TASK gives an O vacancy with added N near the interface of amorphous HfO2 on amorphous SiO2 (5.5 Å into the amorphous HfO2 from interface 1) (remark: one site in one model; the defect moves or rebonds away from this site; includes a wider rearrangement of the stack; an unsure charge correction; the same calculation in HSE06 missed its lab check) a trap energy ET − EV for the +4/0 transition, with respect to the a-HfO2 valence band of 1.49 eV.